First-principles data

Task: estimate the HSE06 hybrid DFT result for an O interstitial in InGaZnO4 (P2/m, No. 10) (Ga and Zn ordered in rows, charge +1, spin 1/2, about Cs symmetry, nucleus: O with 1 O at 1.31 Å, 1 Ga at 2.04 Å and 1 In at 2.31 Å, part of the defect and with the most spin) (remark: the state is in doubt).
Answer: isotropic ¹⁷O hyperfine coupling a -42.6 MHz, axial ¹⁷O hyperfine coupling b (A∥ = a + 2b) -85.3 MHz, net spin on the atom (in its Voronoi cell) 0.487 electrons, net s spin on the atom (in its PAW sphere) 0.008 electrons and net p spin on the atom (in its PAW sphere) 0.403 electrons

Q: What does scalar-relativistic CCSD(T) give for an isolated neutral I–Ba atom pair (b = 0 trajectory on the lowest electronic state found, as a function of relative translational energy) (remark: not checked against measurements; less sure, as one determinant describes the pair poorly)?
A: The distance of closest approach (at 1000 eV) is 0.755 Å.

Q: What does optB88-vdW//rev-vdW-DF2 give for SiCl2* on Si-terminated t-WSi2(112) (remark: the same calculation in rev-vdW-DF2 missed its lab check)?
A: The adsorption energy (negative if bound) is -2.17 eV and the formation energy (against HCl(g), SiH4(g) and H2(g)) is -2.43 eV.

Task: estimate the ωB97M-V//ωB97X-D3(BJ) result for gaseous TiCl(OEt)⁻ (anion of: chloro(ethoxo)titanium).
Answer: ground-state spin multiplicity 2

Task: estimate the a collision-limit estimate on ωB97M-V//PBE0-D3(BJ) result for the gas-phase reaction InBr3(AsH3) → InBr3 + AsH3 (remark: not checked against measurements).
Answer: log10 of an upper bound on the high-pressure rate constant in s⁻¹ (200 °C) 11.6 and log10 of an upper bound on the high-pressure rate constant in s⁻¹ (300 °C) 12.5

Q: What does PBEsol on HSE06 geometries give for substitutional Al on the Ti site in anatase (TiO2) (charge +1, spin 1, about Cs symmetry, nucleus: Ti with 6 O at 1.85 to 2.28 Å, 2.06 Å from the atom with the most spin) (remark: a lower, rearranged state exists)?
A: The isotropic ⁴⁷Ti hyperfine coupling a is 2.39 MHz, the axial ⁴⁷Ti hyperfine coupling b (A∥ = a + 2b) is -0.04 MHz, the quadrupole coupling eQVzz/h of ⁴⁷Ti is 32.4 MHz and the net spin on the atom (in its Voronoi cell) is -0.035 electrons.

Q: What does transition-state theory on HSE06-D3(BJ)//r2SCAN+rVV10 give for the reaction O-H* + Ru(tmm)(CO)3 → O-Ru(CO)3(tmm·H)* (Ru(tmm)(CO)3 = tricarbonyl(trimethylenemethane)ruthenium) at a full inhibitor layer of ethanol (bound by EtOH + OH* → C2H5O* + H2O; 4.7 per nm²), less one molecule per cell, on OH-terminated amorphous Ta2O5 (4.7 OH nm⁻²) (supercell area 1.27 nm², p_gas = 10 Pa) (remark: not checked against measurements; one patch of a glass that a learned potential made; the product can fall back, so it assumes a further step that takes 1 s; the slab has a lower form; with estimated vibrations)?
A: The log10 of the net rate per site in s⁻¹, ignoring competing reactions (150 °C) is -9.3, the log10 of the net rate per site in s⁻¹, ignoring competing reactions (250 °C) is -8.4 and the log10 of the net rate per site in s⁻¹, ignoring competing reactions (350 °C) is -9.2.

Task: estimate the DD-PBE0 on HSE06 geometries result for a N–Sn defect pair (N_O–Sn_Si) in alpha-quartz SiO2 (P3221, No. 154) (charge 0, spin 1/2, about C1 symmetry, nucleus: O with 1 Si at 1.60 Å and 1 Sn at 1.92 Å, 3.12 Å from the atom with the most spin).
Answer: isotropic ¹⁷O hyperfine coupling a -4.13 MHz, axial ¹⁷O hyperfine coupling b (A∥ = a + 2b) -1.60 MHz, quadrupole coupling eQVzz/h of ¹⁷O -5.77 MHz and net spin on the atom (in its Voronoi cell) 0.008 electrons

Q: What does RPBE ΔSCF on r2SCAN+rVV10 geometries give for a C atom (bonded to 3 H and N; one of 6 alike) of intact adsorbed HfCp(NMe2)3 on TaN(100) (cubic, clean, distorted) (θ = 0.65 nm⁻²) (remark: not checked against measurements; the thin slab distorts; the surface is metastable, as it has a lower form; the slab is probably too thin, so it may be 0.4 eV off; a bond of the surface opens)?
A: The core-level C 1s binding-energy shift (relative to C bonded to 3 H and N in gaseous HfCp(NMe2)3, after adding the adsorbate-free surface's work function) is -1.40 eV.

Task: estimate the PBEsol ΔSCF on r2SCAN+rVV10 geometries result for a Cl atom (in Cl2Si; bonded to Si) of reacted SiHCl3 (split into Cl2Si (on Ru), H (on Ru) and Cl (on Ru)) on bare Ru(0001) surface (θ = 0.99 nm⁻²) (remark: its lab check passed, but had no case like this; other products may be lower).
Answer: core-level Cl 2p3/2 binding energy (from the Fermi level, calibrated to one measured line) 198.84 eV

Q: What does PBEsol + Boltzmann transport with electron-phonon scattering give for LiRhIn2 (Fm-3m, No. 225) (remark: the same calculation in r2SCAN missed its lab check on Hall coefficients for a constant mean free path)?
A: The ordinary weak-field Hall coefficient at 295 K (negative if electron-like) is 1.07 ×10⁻¹⁰ m³/C and the phonon-limited Hall mobility at 295 K is 13 cm²/(V s).

Q: What does HSE06 hybrid DFT give for substitutional As on the O site in β-Ga2O3 (on O bonded to 3 Ga at 1.91 Å on average, magnetization 0 μB per cell at charge +3 and 1 μB per cell at charge +2, not the lowest-energy form at charge +3) (remark: it has rearranged away from the named sites; one charge is never the lowest (negative U); the host also self-traps holes; such barriers missed their lab check, and real ones can be far lower)?
A: The classical capture barrier from the configuration-coordinate curves (hole capture at charge +2) is 0.13 eV.

Task: estimate the optB88-vdW//r2SCAN+rVV10 result for AsH3 adsorbed on OH-terminated amorphous Al2O3 (7.2 OH nm⁻²) (slab cell with a surface area of 1.11 nm²) (remark: not checked against measurements; one patch of a glass that a learned potential made; the slab has a lower form).
Answer: molecular adsorption energy (negative if bound) -0.42 eV

Task: estimate the optB88-vdW//r2SCAN+rVV10 result for tricarbonyl(trimethylenemethane)ruthenium adsorbed on a full inhibitor layer of N,N-dimethylaniline (bound by PhNMe2 → C8H10N* + ½ H2; 2.2 per nm²) on bare TiN(100) (1.78 nm² cell) (remark: not checked against measurements; its electronic state is in doubt).
Answer: molecular adsorption energy (negative if bound) -0.69 eV

Task: estimate the LAK on r2SCAN geometries result for an O atom (bonded to 2 In and 2 Zn; 3.82 Å from the defect) at an O vacancy holding one H (charge +1; as H on metal; the missing O was bonded to 1 In, 1 Ga and 1 Zn; nearest metals Ga at 1.8 Å, In at 2.0 Å, Zn at 2.8 Å, In at 3.4 Å and Zn at 3.7 Å) in amorphous In-Ga-Zn oxide (In:Ga:Zn = 5:1:6) (remark: such values missed their lab check; a learned potential made the glass).
Answer: quadrupole coupling C_Q of ¹⁷O 4.63 MHz

Task: estimate the B2GP-PLYP-D3(BJ)//ωB97X-D3(BJ) result for gaseous Mo(CF3)F5 (name: pentafluoro(trifluoromethyl)molybdenum) (remark: not checked against measurements).
Answer: vertical ionization energy 12.01 eV, adiabatic ionization energy (the cation is rearranged) 8.38 eV, vertical electron affinity 3.39 eV, adiabatic electron affinity 4.24 eV and anion vertical detachment energy 4.88 eV

Q: What does harmonic transition-state theory on optB88-vdW//rev-vdW-DF2 give for the reaction Co(tmeda)Cl* + Al(CH3)2Cl2* → Co(tmeda)(CH3)Cl* + Al(CH3)Cl2* on Al/Co-terminated CoAl(110) (tmeda: tetramethylethylenediamine) (remark: the same calculation in rev-vdW-DF2 missed its lab check on barriers; the barrier may be far too high, as the path may not begin at the reactant's lowest pose; only an estimate, as no saddle converged)?
A: The log10 of the backward rate constant in s⁻¹ (300 °C, per site at unit coverages) is -5.0.

Task: estimate the LAK + Boltzmann transport with a constant relaxation time result for Hf3Te2 (I4/mmm, No. 139) (r2SCAN lattice parameters and atomic positions) (remark: the same calculation in r2SCAN missed its lab check on Hall coefficients for a constant mean free path; without dispersion, so weakly bound layers or chains may lie too far apart; so anisotropic that a polycrystal's value can lie far from the mean).
Answer: ordinary weak-field Hall coefficient at 295 K (negative if electron-like) (field along a) 7.82 ×10⁻¹⁰ m³/C, ordinary weak-field Hall coefficient at 295 K (negative if electron-like) (field along c) -2.97 ×10⁻¹⁰ m³/C and ordinary weak-field Hall coefficient at 295 K (negative if electron-like) (averaged over directions) 4.22 ×10⁻¹⁰ m³/C

Q: What does r2SCAN-D4//ωB97X-D3(BJ) give for the gas-phase dissociation AlMe2(NCO) → AlMe2 + NCO (remark: not checked against measurements)?
A: The bond dissociation energy at 0 K is 5.28 eV.

Q: What does r2SCAN on r2SCAN+rVV10 geometries give for an I atom (bonded to 3 Cu of the surface) of reacted HI (split into I (on Cu) and H (on Cu)) on bare Cu(111) (coverage 1.14 per nm²) (remark: other products may be lower)?
A: The Bader charge of I (ground state) is -0.30 e, the Bader charge of I (with the core hole, counting its charge) is 0.05 e and the adsorbate's gain of Bader electrons with the core hole (which overstates the charge transfer) is 0.65.

Q: What does DD-PBE0 on HSE06 geometries give for an interstitial C atom in diamond cubic Si (charge +1, spin 1/2, about C2v symmetry, nucleus: Si with 4 Si at 2.34 to 2.36 Å, 6.77 Å from the atom with the most spin, mean of 4 alike)?
A: The net spin on the atom (in its Voronoi cell) is 0.003 electrons.

Q: What does transition-state theory with Eckart tunneling on PW6B95-D3(BJ)//ωB97X-D3(BJ) give for vapor-phase SiH4 addition to MoO2F2 producing Mo(SiH3O)(OH)F2 (remark: not checked against measurements; needs a change of spin, so may be far slower; may be far slower at low pressure; a path in another spin may be far faster)?
A: The log10 of the rate constant in cm³ molecule⁻¹ s⁻¹ (100 °C, singlet path, high-pressure limit) is -35.0, the log10 of the rate constant in cm³ molecule⁻¹ s⁻¹ (200 °C, singlet path, high-pressure limit) is -30.5, the log10 of the rate constant in cm³ molecule⁻¹ s⁻¹ (300 °C, singlet path, high-pressure limit) is -27.5 and the log10 of the rate constant in cm³ molecule⁻¹ s⁻¹ (400 °C, singlet path, high-pressure limit) is -25.3.

Q: What does G0W0@r2SCAN + r2SCAN relaxation energies give for an interstitial Fe atom in C (Fd-3m, No. 227) (remark: a lower state may be missing; less sure for a partly filled d or f shell; a charge may not be stable; an unsure finite-size correction; the host's gap may be too narrow; not converged with the cell's size; not checked against measurements)?
A: The transition level above valence band (+2/+1) is 0.39 eV.

Task: estimate the ωB97X-D3(BJ) result for gaseous ZnEt2(py)⁺ (doublet, cation of: diethyl(pyridine)zinc).
Answer: zero-point energy 5.987 eV